Computed values

interstitial oxygen near the interface of SiO2 on Si3N4, distance to interface 1 = 1.9 Å, in a-SiO2, CN(Si) = 2 at q = +2, CN(Si) = 2 at q = -2 by r2SCAN (remark: one site in one model; one charge is only metastable; includes a wider rearrangement of the stack; the defect moves or rebonds away from this site; not converged with the cell's size; the same calculation in HSE06 missed its lab check) -> thermodynamic transition level ε(+2/+1) relative to the valence band maximum of amorphous Si3N4 -0.36 eV